Q: What does DFT (r2SCAN) give for triclinic La5 Lu3 O28 Si8 (P1, #1)?
A: The ε∞ (isotropic average) is 3.353 and the orientationally averaged refractive index in the long-wavelength limit is 1.831.